DFT results

compound  system  method  remark  ¹⁷O C_Q [MHz]  electric-field-gradient (EFG) asymmetry η
amorphous InGaZnO4 (a-InGaZnO4)  O atom (bonded to 2 In and 3 Zn; to 1 In and 3 Zn without the defect; 3.28 Å from the defect) at interstitial H (charge -1; as a hydroxyl; nearest metals Zn at 2.4 Å, Zn at 2.5 Å, Ga at 2.5 Å, Ga at 2.5 Å and In at 2.8 Å)  r2SCAN meta-GGA  such values missed their lab check; a learned potential made the glass; metals trap two of the electrons, and in HSE06 such forms are almost never as stable as charge +1  2.78  0.54